1. metallic rhodium in #225, H interstitial at the 60° 1/2⟨110⟩ dislocation, b = 1/2⟨110⟩, ξ ∥ ⟨110⟩, (111) glide plane, defect repeated periodically every 8.0 Å along the line: DFT-PBEsol shortest interatomic distance to H in the bulk crystal 1.93 Å, net charge on the hydrogen atom from Löwdin population analysis, in the bulk -0.11 e
2. germanium in #227, H interstitial at the 90° Shockley partial dislocation, Burgers vector 1/6⟨112⟩, line along ⟨110⟩, glide plane (111), core structure: glide set, with the double-period reconstruction, one defect per 16.1 Å of line: DFT (r2SCAN) shortest interatomic distance to H at the core in charge state -1 1.58 Å, q_Löwdin(H) at the dislocation core, defect charge q = -1 -0.10 e, separation between the most favourable binding site and the centre of the dislocation core in charge state -1 1.9 Å, percentage excess in Voronoi volume, in the pristine core, at its preferred site in charge state -1 3.8 %
3. silicon carbide in #186, H interstitial at the C-core 30° basal Shockley partial dislocation, 4H polytype, Burgers vector 1/3⟨1-100⟩, line along ⟨11-20⟩, glide plane (0001), core structure: glide set, with its core atoms paired along the line, one defect per 12.3 Å of line: DFT (r2SCAN) nearest-neighbor distance of H in bulk, q = +1 1.11 Å, Löwdin charge of H in the bulk, charge state +1 0.27 e
4. iron in #229, H interstitial at the 1/2⟨111⟩ edge dislocation, b = 1/2⟨111⟩, ξ ∥ ⟨112⟩, (110) glide plane, defect repeated periodically every 7.0 Å along the line: RPBE shortest bond length of H at the dislocation core 1.77 Å, Löwdin Q(H), core site -0.28 e, core-centre distance of the minimum-energy site 2.3 Å, excess Voronoi cell volume at its preferred segregation site in the solute-free core 13.4 %
5. Mo in Im-3m, interstitial H at the 1/2⟨111⟩ screw dislocation, Burgers vector 1/2⟨111⟩, line along ⟨111⟩, one defect per 8.1 Å of line: DFT-PBEsol shortest interatomic distance to H in the bulk crystal 1.82 Å, net charge on the hydrogen atom from Löwdin population analysis, in the bulk -0.13 e
6. gallium(III) arsenide in #216, H_i at the 90° Ga-core Shockley partial, Burgers vector 1/6⟨112⟩, line along ⟨110⟩, glide plane (111), core structure: glide set, with the double-period reconstruction, one defect per 16.0 Å of line: DFT (r2SCAN) shortest interatomic distance to H at the core in charge state +1 1.65 Å, q_Löwdin(H) at the dislocation core, defect charge q = +1 -0.12 e, separation between the most favourable binding site and the centre of the dislocation core in charge state +1 1.8 Å, percentage excess in Voronoi volume, in the pristine core, at its preferred site in charge state +1 -0.4 %
7. gallium(III) nitride in #186, hydrogen interstitial at an a-type edge dislocation threading along [0001], Burgers vector 1/3⟨11-20⟩, line along [0001], glide plane (1-100), core structure: 5/7 ring, one defect per 10.4 Å of line: DFT (r2SCAN) shortest interatomic distance to H at the core in charge state 0 1.05 Å, q_Löwdin(H) at the dislocation core, defect charge q = 0 0.31 e, local magnetic moment of H at the dislocation core, charge state 0 (Hirshfeld partitioning) 0.01 μ_B, separation between the most favourable binding site and the centre of the dislocation core in charge state 0 0.4 Å, percentage excess in Voronoi volume, in the pristine core, at its preferred site in charge state 0 -0.2 %
8. Ir in Fm-3m, interstitial H at the 1/2⟨110⟩ edge dislocation, Burgers vector 1/2⟨110⟩, line along ⟨112⟩, glide plane (111), one defect per 9.4 Å of line: DFT-PBEsol shortest bond length of H at the dislocation core 1.78 Å, Löwdin Q(H), core site -0.12 e, core-centre distance of the minimum-energy site 3.4 Å, excess Voronoi cell volume at its preferred segregation site in the solute-free core 5.3 %